- Sc3Ni7B2 (space group C2/m), neutral Sc vacancy (16-fold site), cell size N_atoms = 36: DFT (r2SCAN) avg. 1NN radial relaxation around the defect (+ outward, − inward) -0.054 Å, maximum host-atom displacement Δr_max 0.566 Å
- In5Al2As7 (space group I-4m2), neutral As vacancy (site 3 of 4), cell size N_atoms = 28: DFT (r2SCAN) avg. 1NN radial relaxation around the defect (+ outward, − inward) -0.162 Å, maximum host-atom displacement Δr_max 0.755 Å